First-principles data

With r²SCAN, we obtain for B trapped at a vacancy of Nb in NbSi₂ (niobium disilicide) (space group P6₂22, #180) (boron with 4 Si in its first coordination shell) (remark: not checked against measurements) a vacancy trapping energy of interstitial boron neglecting zero-point energy (positive when trapping is favorable) of 0.61 eV and an Eb of interstitial B to the vacancy (with ZPE, Eb > 0 for attraction) of 0.61 eV.